* SnGe2Se3 [No. 8], (010) surface plane, slab thickness = 6.0 Å: PBEsol mean distance to the nearest neighbour 2.528 Å, distance between the film's outermost nuclei 4.223 Å, shortest distance between two atoms 2.345 Å
* AlN [No. 139], neutral oxygen interstitial defect, (001)-oriented, in-plane biaxial strain of -2%, supercell size 32 atoms: PBE largest shift of a host atom 0.619 Å